DFT results

At the r²SCAN level, orthorhombic Ca6Si2Sb (Immm) shows a states at the Fermi level of 0.34 per eV per atom.